{"compound": "Ta2Zn3Ge", "space_group": "P63/mmc, no. 194", "method": "r2SCAN", "states at the Fermi level [per eV per atom]": 0.25}
{"compound": "Ca2MgCu4Ga3", "space_group": "P-4m2", "method": "r2SCAN", "nearest neighbours (Cu–Ga) [Å]": 2.41, "nearest neighbours (Mg–Cu) [Å]": 2.58, "nearest neighbours (Ca–Ga) [Å]": 3.18}